DFT results

dissociation of SiHCl3* into SiCl3* and H* on the Si-terminated Mo3Si(110) surface precovered with 8.9 Si atoms/nm², in-plane cell area 1.35 nm² / harmonic transition-state theory on optB88-vdW//rev-vdW-DF2 (remark: the same calculation in rev-vdW-DF2 missed its lab check on clean surfaces' barriers; may be too fast, as any rise to the separated fragments isn't counted) / log10 of the forward rate constant in s⁻¹ (200 °C): 6.9 / log10 of the forward rate constant in s⁻¹ (300 °C): 7.8 / log10 of the forward rate constant in s⁻¹ (400 °C): 8.4 / log10 of the reaction probability per collision from the gas (300 °C): -3.3
dissociation of adsorbed cyclo[CH2CH2CH2CH2CHCH] into adsorbed cyclo[CH2CH2CH2CHCHCH] and adsorbed H on the Mo/Si-terminated tetragonal MoSi2(110) slab / harmonic transition-state theory on RPBE//rev-vdW-DF2 / log10 of the forward rate constant in s⁻¹ (200 °C): 4.2 / log10 of the forward rate constant in s⁻¹ (300 °C): 5.8 / log10 of the forward rate constant in s⁻¹ (400 °C): 6.9 / log10 of the backward rate constant in s⁻¹ (300 °C, per site at unit coverages): 9.1 / log10 of the reaction probability per collision from the gas (300 °C): -12.6
Rh(CH3)(PF3)2* + H* → Rh(PF3)2* + CH4* on Rh(100) / harmonic transition-state theory on rev-vdW-DF2 (remark: this method missed its lab check on barriers; a bond is so stretched that an adsorbate may be little more than its pieces; the barrier may be far too high, as the path may not begin at the reactant's lowest pose) / log10 of the forward rate constant in s⁻¹ (200 °C, per site at unit coverages): 5.4 / log10 of the forward rate constant in s⁻¹ (300 °C, per site at unit coverages): 6.8 / log10 of the forward rate constant in s⁻¹ (400 °C, per site at unit coverages): 7.8
reaction MoH2Cp2* → MoHCp2* + H* on Mo(321) precovered with 10.8 H per nm², in-plane cell area 1.67 nm² / harmonic transition-state theory on rev-vdW-DF2 (remark: this method missed its lab check on clean surfaces' barriers; an adsorbate's ring lies on the surface, and has nearly left its metal; may be too fast, as any rise to the separated fragments isn't counted) / log10 of the forward rate constant in s⁻¹ (200 °C): 12.4 / log10 of the forward rate constant in s⁻¹ (300 °C): 12.5 / log10 of the forward rate constant in s⁻¹ (400 °C): 12.5
elementary step CH3CH2NH2* → CH2CH2NH2* + H* at the Co/Si-terminated (110) surface of CoSi2 / harmonic transition-state theory on r²SCAN+rVV10//rev-vdW-DF2 (remark: the same calculation in rev-vdW-DF2 missed its lab check on barriers) / log10 of the forward rate constant in s⁻¹ (200 °C): 4.0 / log10 of the forward rate constant in s⁻¹ (300 °C): 5.4 / log10 of the forward rate constant in s⁻¹ (400 °C): 6.3 / log10 of the backward rate constant in s⁻¹ (300 °C, per site at unit coverages): 4.0 / log10 of the reaction probability per collision from the gas (300 °C): -0.5
reaction Pt(MeCp)* + O* → Pt* + cyclo[C(CH3)(O)CHCHCHCH]* on Pt(111) / harmonic transition-state theory on rev-vdW-DF2 (remark: this method missed its lab check on barriers; the saddle is only one stage's, and another may be higher; the barrier may be too low, as DFT didn't follow the whole path; DFT didn't follow the whole path) / log10 of the forward rate constant in s⁻¹ (200 °C, per site at unit coverages): -3.3 / log10 of the forward rate constant in s⁻¹ (300 °C, per site at unit coverages): -0.8 / log10 of the forward rate constant in s⁻¹ (400 °C, per site at unit coverages): 1.0 / log10 of the backward rate constant in s⁻¹ (300 °C, per site at unit coverages): 4.0
reaction Hf(MeCp)2(CH3)* → Hf(MeCp)2* + CH3* on Hf/N-terminated HfN(100) / harmonic transition-state theory on optB88-vdW//rev-vdW-DF2 (remark: the same calculation in rev-vdW-DF2 missed its lab check on barriers) / log10 of the forward rate constant in s⁻¹ (200 °C): 7.9 / log10 of the forward rate constant in s⁻¹ (300 °C): 8.8 / log10 of the forward rate constant in s⁻¹ (400 °C): 9.5 / log10 of the backward rate constant in s⁻¹ (300 °C, per site at unit coverages): 5.7
reaction OH* → H* + O* on Al/Cu-terminated η2-CuAl(001) (axes b < c < a) / harmonic transition-state theory on optB88-vdW//rev-vdW-DF2 (remark: the same calculation in rev-vdW-DF2 missed its lab check on barriers) / log10 of the forward rate constant in s⁻¹ (200 °C): 4.5 / log10 of the forward rate constant in s⁻¹ (300 °C): 5.9 / log10 of the forward rate constant in s⁻¹ (400 °C): 7.0 / log10 of the backward rate constant in s⁻¹ (300 °C, per site at unit coverages): 3.3
Al(C2H5)2* → Al(C2H5)* + C2H5* on Al-terminated NiAl(100) / harmonic transition-state theory on r²SCAN+rVV10//rev-vdW-DF2 (remark: the same calculation in rev-vdW-DF2 missed its lab check on barriers) / log10 of the forward rate constant in s⁻¹ (200 °C): 10.2 / log10 of the forward rate constant in s⁻¹ (300 °C): 10.6 / log10 of the forward rate constant in s⁻¹ (400 °C): 10.8 / log10 of the backward rate constant in s⁻¹ (300 °C, per site at unit coverages): 3.5
the reaction CH3OH* + Br* → CH3O* + HBr* on W(110) / harmonic transition-state theory on optB88-vdW//rev-vdW-DF2 (remark: the same calculation in rev-vdW-DF2 missed its lab check on barriers) / log10 of the forward rate constant in s⁻¹ (200 °C, per site at unit coverages): 0.2 / log10 of the forward rate constant in s⁻¹ (300 °C, per site at unit coverages): 2.3 / log10 of the forward rate constant in s⁻¹ (400 °C, per site at unit coverages): 3.8 / log10 of the backward rate constant in s⁻¹ (300 °C, per site at unit coverages): 9.6
CH3CH2OH(ads) → CH2CH2OH(ads) + H(ads) on Ru(0001) at a PF3 precoverage of 2.9 nm⁻², in-plane cell area 1.02 nm² / harmonic transition-state theory on RPBE//rev-vdW-DF2 / log10 of the forward rate constant in s⁻¹ (200 °C): 3.3 / log10 of the forward rate constant in s⁻¹ (300 °C): 4.9 / log10 of the forward rate constant in s⁻¹ (400 °C): 6.0 / log10 of the backward rate constant in s⁻¹ (300 °C, per site at unit coverages): 7.1
reaction Ru(chd)(CO)3* → Ru(cyclo[CH2CHCHCHCHCH])(CO)3* + H* on Al-terminated RuAl(100) precovered with 1.9 CH3CH(CH2)CH3 per nm², 1.61 nm² cell, chd: 1,3-cyclohexadiene / harmonic transition-state theory on optB88-vdW//rev-vdW-DF2 (remark: the same calculation in rev-vdW-DF2 missed its lab check on clean surfaces' barriers; may be too fast, as any rise to the separated fragments isn't counted) / log10 of the forward rate constant in s⁻¹ (200 °C): 2.4 / log10 of the forward rate constant in s⁻¹ (300 °C): 4.4 / log10 of the forward rate constant in s⁻¹ (400 °C): 5.8
P(CH3)3* dissociating to P(CH3)2* + CH3* on Al/Cu-terminated θ-CuAl2 (101) / harmonic transition-state theory on rev-vdW-DF2 (remark: this method missed its lab check on barriers) / log10 of the forward rate constant in s⁻¹ (200 °C): -6.0 / log10 of the forward rate constant in s⁻¹ (300 °C): -2.7 / log10 of the forward rate constant in s⁻¹ (400 °C): -0.4 / log10 of the backward rate constant in s⁻¹ (300 °C, per site at unit coverages): -4.5 / log10 of the reaction probability per collision from the gas (300 °C): -9.1
bond scission in AlH(CH3)2* to give AlH(CH3)* and CH3* on Al-terminated Al3Ti(110) with a pre-existing Br adlayer of 8.6 atoms per nm², in-plane cell area 1.4 nm² / harmonic transition-state theory on optB88-vdW//rev-vdW-DF2 (remark: the same calculation in rev-vdW-DF2 missed its lab check on clean surfaces' barriers; the surface itself rearranges; the layer rearranges into a lower form than its reference; an adsorbed state may be short-lived; the layer has a lower arrangement that the search missed; the barrier may be far too high, as the path may not begin at the reactant's lowest pose; counts from the reactant's rearranged layer; may include a further rebuilding of the surface; only an estimate, as no saddle converged) / log10 of the forward rate constant in s⁻¹ (200 °C): -4.5 / log10 of the forward rate constant in s⁻¹ (300 °C): -1.8 / log10 of the forward rate constant in s⁻¹ (400 °C): 0.1
CH3CH2OH(ads) → CH3CHOH(ads) + H(ads) on Ir(111) at a CO precoverage of 7.8 nm⁻², in-plane cell area 1.03 nm² / harmonic transition-state theory on r²SCAN+rVV10//rev-vdW-DF2 (remark: the same calculation in rev-vdW-DF2 missed its lab check on clean surfaces' barriers; the layer rearranges into a higher form than its reference, and a lower one may exist) / log10 of the forward rate constant in s⁻¹ (200 °C): 3.0 / log10 of the forward rate constant in s⁻¹ (300 °C): 4.7 / log10 of the forward rate constant in s⁻¹ (400 °C): 5.9 / log10 of the backward rate constant in s⁻¹ (300 °C, per site at unit coverages): 5.1 / log10 of the reaction probability per collision from the gas (300 °C, if the layer doesn't block it): -5.9
reaction AlH(Cp)* → AlH* + (Cp)* on Al/Rh-terminated RhAl(110) / harmonic transition-state theory on optB88-vdW//rev-vdW-DF2 (remark: the same calculation in rev-vdW-DF2 missed its lab check on barriers; an adsorbate's ring lies on the surface, and has nearly left its metal) / log10 of the forward rate constant in s⁻¹ (200 °C): 11.1 / log10 of the forward rate constant in s⁻¹ (300 °C): 11.5 / log10 of the forward rate constant in s⁻¹ (400 °C): 11.8
adsorbed Si3H8 reacting with adsorbed Br to give adsorbed SiH3SiH2SiH2 plus adsorbed HBr on the Si-terminated (10-12) surface of NbSi2 precovered with 6.5 Br per nm², in-plane cell area 1.53 nm² / harmonic transition-state theory on optB88-vdW//rev-vdW-DF2 (remark: the same calculation in rev-vdW-DF2 missed its lab check on clean surfaces' barriers; the surface itself rearranges; an adsorbed state may be short-lived; the layer rearranges into a higher form than its reference, and a lower one may exist; only an estimate, as no saddle converged) / log10 of the forward rate constant in s⁻¹ (200 °C, per site at unit coverages): -11.0 / log10 of the forward rate constant in s⁻¹ (300 °C, per site at unit coverages): -7.0 / log10 of the forward rate constant in s⁻¹ (400 °C, per site at unit coverages): -4.3 / log10 of the backward rate constant in s⁻¹ (300 °C, per site at unit coverages): -0.5
reaction AlH3(N(CH3)3)* → AlH2(N(CH3)3)* + H* on Al-terminated Al3Ta(110) precovered with 7.2 CH3 per nm², in-plane cell area 1.4 nm² / harmonic transition-state theory on optB88-vdW//rev-vdW-DF2 (remark: the same calculation in rev-vdW-DF2 missed its lab check on clean surfaces' barriers; an adsorbed state may be short-lived; the layer has a lower arrangement that the search missed; only an estimate, as no saddle converged; may be too fast, as any rise to the separated fragments isn't counted) / log10 of the forward rate constant in s⁻¹ (200 °C): 11.7 / log10 of the forward rate constant in s⁻¹ (300 °C): 11.9 / log10 of the forward rate constant in s⁻¹ (400 °C): 12.0
CoCl2* dissociation to CoCl* and Cl* on the Co/Si-terminated CoSi(100) surface at a preadsorbed N(CH3)2 coverage of 3.4 nm⁻², in-plane cell area 1.17 nm² / harmonic transition-state theory on RPBE//rev-vdW-DF2 / log10 of the forward rate constant in s⁻¹ (200 °C): 9.1 / log10 of the forward rate constant in s⁻¹ (300 °C): 9.8 / log10 of the forward rate constant in s⁻¹ (400 °C): 10.3 / log10 of the backward rate constant in s⁻¹ (300 °C, per site at unit coverages): 3.3 / log10 of the reaction probability per collision from the gas (300 °C, if the layer doesn't block it): 0.0
reaction Al(CH3CH(CH2)CH3)3* → Al(CH3CH(CH2)CH3)2* + CH3CH(CH2)CH3* on Al/Sc-terminated Al3Sc(111) precovered with 2.0 acac per nm², 2.03 nm² cell, acac: acetylacetonate / harmonic transition-state theory on optB88-vdW//rev-vdW-DF2 (remark: the same calculation in rev-vdW-DF2 missed its lab check on clean surfaces' barriers; the layer rearranges into a higher form than its reference, and a lower one may exist; may be too fast, as any rise to the separated fragments isn't counted) / log10 of the forward rate constant in s⁻¹ (200 °C): 9.3 / log10 of the forward rate constant in s⁻¹ (300 °C): 10.0 / log10 of the forward rate constant in s⁻¹ (400 °C): 10.5 / log10 of the reaction probability per collision from the gas (300 °C, if the layer doesn't block it): 0.0
reaction SiH3N(CH3)2* → N(CH3)2* + SiH3* on Si-terminated MnP-type RhSi(011) (axes b < a < c) precovered with 7.6 Cl per nm², in-plane cell area 1.58 nm² / harmonic transition-state theory on r²SCAN+rVV10//rev-vdW-DF2 (remark: the same calculation in rev-vdW-DF2 missed its lab check on clean surfaces' barriers; the layer rearranges into a higher form than its reference, and a lower one may exist; may be too fast, as any rise to the separated fragments isn't counted) / log10 of the forward rate constant in s⁻¹ (200 °C): 7.8 / log10 of the forward rate constant in s⁻¹ (300 °C): 8.7 / log10 of the forward rate constant in s⁻¹ (400 °C): 9.3
Al(CH3)3* → Al(CH3)2* + CH3* step on a mixed Al/Co-terminated CoAl(110) slab carrying 6.6 co-adsorbed CH3 per nm² beforehand, in-plane cell area 0.91 nm² / harmonic transition-state theory on r²SCAN+rVV10//rev-vdW-DF2 (remark: the same calculation in rev-vdW-DF2 missed its lab check on clean surfaces' barriers; the layer rearranges into a higher form than its reference, and a lower one may exist; only an estimate, as no saddle converged; the slab's lower magnetic state isn't used; DFT didn't follow the whole path) / log10 of the forward rate constant in s⁻¹ (200 °C): -5.9 / log10 of the forward rate constant in s⁻¹ (300 °C): -3.2 / log10 of the forward rate constant in s⁻¹ (400 °C): -1.3 / log10 of the reaction probability per collision from the gas (300 °C, if the layer doesn't block it): -15.5
H elimination from adsorbed cyclo[CH(CH3)CH2CH2CH2CH2] to cyclo[C(CH3)CH2CH2CH2CH2]* and H* on the ZrSi2(021) surface terminated by Si (axes c < a < b) / harmonic transition-state theory on optB88-vdW//rev-vdW-DF2 (remark: the same calculation in rev-vdW-DF2 missed its lab check on barriers) / log10 of the forward rate constant in s⁻¹ (200 °C): 2.6 / log10 of the forward rate constant in s⁻¹ (300 °C): 4.4 / log10 of the forward rate constant in s⁻¹ (400 °C): 5.7 / log10 of the backward rate constant in s⁻¹ (300 °C, per site at unit coverages): 1.1 / log10 of the reaction probability per collision from the gas (300 °C): -7.0
the reaction AlH2Cl* → AlH2* + Cl* on Al-terminated Ni2Al3(10-11) / harmonic transition-state theory on rev-vdW-DF2 (remark: this method missed its lab check on barriers) / log10 of the forward rate constant in s⁻¹ (200 °C): 10.3 / log10 of the forward rate constant in s⁻¹ (300 °C): 10.7 / log10 of the forward rate constant in s⁻¹ (400 °C): 11.0 / log10 of the backward rate constant in s⁻¹ (300 °C, per site at unit coverages): 9.6 / log10 of the reaction probability per collision from the gas (300 °C): 0.0